Relaxed structures from a DFT study of the reaction ScCp2Cl* → Sc(cyclo[CCHCHCHCH])CpCl* + H* on Al/Sc-terminated Al3Sc(111) precovered with 6.9 CH3 per nm²

They can include metastable forms and reference structures, such as a clean host or a free molecule. Learned potentials proposed many of the starting structures, and made any amorphous part.

A slab (Al84C14H42Sc28), relaxed in rev-vdW-DF2 with the first 56 atoms held:
168
Lattice="15.3199 0 0 -7.66 13.2674 0 0 0 27.5" pbc="T T F"
Sc 0 0 6
Al 7.66 0 6
Al 2.736 0.948 6
Al 10.396 0.948 6
Sc 5.471 1.895 6
Al 13.131 1.895 6
Al 0.547 2.843 6
Al 8.207 2.843 6
Al 3.283 3.791 6
Sc 10.943 3.791 6
Al -1.641 4.738 6
Al 6.019 4.738 6
Sc 1.094 5.686 6
Al 8.754 5.686 6
Al -3.83 6.634 6
Al 3.83 6.634 6
Al -1.094 7.581 6
Sc 6.566 7.581 6
Al 1.641 8.529 6
Al 9.301 8.529 6
Sc -3.283 9.477 6
Al 4.377 9.477 6
Al -0.547 10.424 6
Al 7.113 10.424 6
Al -5.471 11.372 6
Sc 2.189 11.372 6
Al -2.736 12.32 6
Al 4.924 12.32 6
Al 6.019 0.316 8.364
Al 13.678 0.316 8.364
Al 1.094 1.264 8.364
Sc 8.754 1.264 8.364
Al 3.83 2.211 8.364
Al 11.49 2.211 8.364
Sc -1.094 3.159 8.364
Al 6.566 3.159 8.364
Al 1.641 4.107 8.364
Al 9.301 4.107 8.364
Sc 4.377 5.054 8.364
Al 12.037 5.054 8.364
Al -0.547 6.002 8.364
Al 7.113 6.002 8.364
Al 2.189 6.95 8.364
Sc 9.848 6.95 8.364
Al -2.736 7.897 8.364
Al 4.924 7.897 8.364
Sc 0 8.845 8.364
Al 7.66 8.845 8.364
Al -4.924 9.793 8.364
Al 2.736 9.793 8.364
Al -2.189 10.74 8.364
Sc 5.471 10.74 8.364
Al 0.547 11.688 8.364
Al 8.207 11.688 8.364
Sc -4.377 12.636 8.364
Al 3.283 12.636 8.364
Al 7.096 1.528 10.738
Sc 2.193 2.495 10.735
Sc 7.663 4.37 10.743
Al 2.681 5.359 10.676
Al 8.149 7.226 10.701
Al 1.085 10.116 10.671
Al 3.805 11.044 10.666
Sc -1.096 11.991 10.704
Al -6.073 12.913 10.691
Al 1.638 12.975 10.706
Al 4.369 0.621 10.764
Sc 12.066 0.621 10.755
Al -0.525 1.582 10.751
Al 9.846 2.513 10.78
Al 4.924 3.488 10.771
Al 12.546 3.467 10.751
Al -0.007 4.444 10.758
Al 10.398 5.355 10.788
Sc -2.185 6.321 10.785
Al 5.448 6.305 10.762
Al 0.555 7.316 10.779
Al -4.395 8.223 10.785
Sc 3.269 8.193 10.773
Al -1.679 9.162 10.769
Al 6.01 9.171 10.761
Sc 8.742 10.071 10.752
Al -3.835 11.063 10.787
Al 6.523 11.991 10.796
Al 10.331 0.815 13.007
Al 3.196 3.955 12.954
Al 8.661 5.815 12.994
Al 4.303 9.652 12.972
Al -0.393 10.41 12.979
Sc 2.184 11.377 12.987
Al -5.545 11.525 13.001
Al 2.854 0.877 13.083
Al 13.063 2.029 13.068
Al 0.598 2.766 13.111
Al -1.491 4.733 13.076
Al 6.066 4.664 13.117
Sc 1.111 5.763 13.146
Al 11.453 6.524 13.109
Al 3.945 6.572 13.1
Al -1.175 7.715 13.098
Al 9.383 8.466 13.132
Al 7.154 10.363 13.134
Al -2.655 12.263 13.146
Al 7.65 0.016 13.189
Sc 15.273 0.032 13.159
Sc 5.457 1.911 13.157
Al 8.288 2.736 13.153
Sc 10.901 3.782 13.233
Sc 6.524 7.626 13.157
Sc -3.313 9.516 13.227
Al 1.656 8.55 13.261
Al 4.914 12.323 13.263
C 3.732 1.395 14.949
C 0.567 1.803 14.994
C 12.306 2.397 14.997
C 5.861 3.774 15.005
C -0.564 5.012 14.968
C 11.321 5.731 15.039
C 4.859 6.983 14.973
C 1.661 7.414 15.049
C -1.726 8.254 15.026
C 6.93 9.438 15.011
C 8.988 3.135 15.076
C 10.073 8.964 15.052
C -2.765 11.46 15.056
C 5.973 12.605 15.065
H 0.853 0.75 15.204
H 0.508 4.785 15.162
H 1.989 6.36 15.197
H 5.917 6.765 15.237
H 7.067 12.46 15.225
H 4.774 1.161 15.254
H 6.158 2.743 15.286
H 10.599 4.945 15.319
H 7.245 8.407 15.272
H -2.395 9.089 15.287
H 11.661 1.603 15.406
H 3.468 2.368 15.389
H 10.021 2.995 15.422
H 11.92 3.364 15.358
H -4.233 8.767 15.434
H -5.564 9.947 15.433
H -3.436 10.646 15.379
H 3.143 0.635 15.489
H 8.46 2.284 15.544
H 13.264 2.326 15.534
H 1.385 2.378 15.453
H 4.882 3.976 15.464
H 8.606 4.06 15.531
H -1.066 4.176 15.478
H 6.6 4.397 15.534
H -0.812 5.92 15.532
H 4.316 6.175 15.491
H 10.884 6.616 15.527
H 4.578 7.925 15.468
H 2.463 7.989 15.537
H -0.774 8.592 15.464
H 5.948 9.611 15.473
H -1.771 11.281 15.497
H 13.333 0.222 15.639
H -0.327 2.01 15.596
H -3.053 5.515 15.554
H -2.099 7.401 15.61
H 9.463 8.205 15.573
H 7.656 10.063 15.555
H 5.545 11.732 15.581
H -3.2 12.328 15.572
H 0.76 7.556 15.661
